compound	symmetry	functional	remark	m_h* (harmonic average over directions) [mₑ]
C6H9N5Pd	P-1	LDA	doubtful	3.951